DFT results

## Al$_{6}$TiW (space group P4/mmm)
r2SCAN+SOC results
formation enthalpy: -0.31 eV atom⁻¹